Calculated properties

Within r2SCAN+rVV10, Ta_3 cluster on the clean α-Al2O3(0001) surface (most stable 3D or vertical isomer) is found to have a minimum Ta–Ta distance within the cluster of 2.41 angstrom, a d_min to surface O of 2.14 angstrom, a sum of the Bader charges of the cluster atoms of 0.89 e, a m_s of the cluster (Hirshfeld, net) of 3.0 μ_B and a cluster–support adhesion energy, E_adh (gas-phase cluster fixed in the adsorbed geometry as reference, positive for binding) of 7.68 eV. Within r2SCAN+rVV10, a 4-atom Ta cluster on bare Si(100), with buckled dimers (p(2×2)) (lowest heaped or upright form) (remark: may include a change of the surface itself; an atom lies within the surface) is found to have a minimum Ta–Ta distance within the cluster of 2.52 angstrom, a d_min to surface Si of 2.42 angstrom, a sum of the Bader charges of the cluster atoms of 2.36 e, a m_s of the cluster (Hirshfeld, net) of 0.0 μ_B and a cluster–support adhesion energy, E_adh (gas-phase cluster fixed in the adsorbed geometry as reference, positive for binding) of 14.70 eV.